Crystal & Space group & Case & Method & Remark & Result \\
\hline
RbCsGeCl$_{3}$Br & Amm2, orthorhombic & - & r2SCAN meta-GGA & - & formation energy from the elements -1.66 eV/atom \\
Pt$_{9}$Fe$_{2}$V & P4/mmm, tetragonal & neutral vanadium-on-Fe antisite defect, 48-atom cell, from the pure elements & r2SCAN meta-GGA & - & E$_{f}$ -0.86 eV \\
HfZrO4 & I41md & Bi substituting for Hf, 1 in 4 & HSE06 hybrid DFT & - & theoretical largest eigenvalue gap in the neighborhood of the Fermi level 3.343 eV; theoretical ε(lowest unoccupied) − ε(highest occupied) 1.067 eV; total spin magnetic moment of the cell 1 Bohr magnetons; maximum site-projected spin moment 0.170 Bohr magnetons \\
radium oxide (RaO) & - & (11$\bar{2}$0) thin film, about 12 Å thick, with Ba for the outermost Ra & HSE06 hybrid DFT & - & electron affinity (EA) 0.61 eV \\
ZnSc$_{3}$Mg & Cmcm, orthorhombic & (010) face, 9.5 Å film & DFT (PBEsol) & - & electron work function 3.26 eV \\
Zn$_{3}$MgS$_{2}$Se$_{2}$ & Pm, monoclinic & - & evGW@r2SCAN & - & theoretical E$_{gap}$ 3.66 eV \\
Al$_{4}$Cu & I4/mmm, tetragonal & - & LDA+U & doubtful: the k-mesh, or the interpolation on it, may be too coarse & density of states within about 0.4 eV of the Fermi energy 0.315 states/eV per atom \\
Ge$_{2}$SeTe & R3m, rhombohedral & - & GW (G0W0@r2SCAN) & - & theoretical E$_{gap}$ 0.58 eV \\